Compound	Space group	Method	Result
ZrCoSn	P-62m	PBEsol+DMFT at 600 K with a fixed double counting, paramagnetic	energy gap from paramagnetic DMFT 0.0 eV; mass enhancement m*/m from DFT+DMFT 1.34; Sommerfeld parameter γ per f.u. in dynamical mean-field theory (DMFT) 2.8 mJ/(mol K²); DMFT instantaneous local magnetic moment 1.455 Bohr magnetons; long-time local moment from DMFT 0.22 Bohr magnetons
Sc12Co6Te	Im-3	PBEsol+DMFT at 600 K with a fixed double counting, paramagnetic	energy gap from paramagnetic DMFT 0.0 eV; mass enhancement m*/m from DFT+DMFT 1.14; Sommerfeld parameter γ per f.u. in dynamical mean-field theory (DMFT) 41.3 mJ/(mol K²); largest instantaneous local magnetic moment along one axis from DMFT 1.40 Bohr magnetons; largest long-lived local moment of the paramagnet along a single axis from dynamical mean-field theory 0.14 Bohr magnetons
Ti5Te4	I4/m	PBEsol+DMFT at 600 K with a fixed double counting, paramagnetic	energy gap from paramagnetic DMFT 0.0 eV; mass enhancement m*/m from DFT+DMFT 1.44; Sommerfeld parameter γ per f.u. in dynamical mean-field theory (DMFT) 23.6 mJ/(mol K²); largest instantaneous local magnetic moment along one axis from DMFT 1.75 Bohr magnetons; largest long-lived local moment of the paramagnet along a single axis from dynamical mean-field theory 0.40 Bohr magnetons
FeRh4Al5	P4/mmm	PBEsol+DMFT at 600 K with a fixed double counting, paramagnetic	energy gap from paramagnetic DMFT 0.0 eV; mass enhancement m*/m from DFT+DMFT 1.34; Sommerfeld parameter γ per f.u. in dynamical mean-field theory (DMFT) 9.4 mJ/(mol K²); largest instantaneous local magnetic moment along one axis from DMFT 1.66 Bohr magnetons; long-time local moment from DMFT 0.37 Bohr magnetons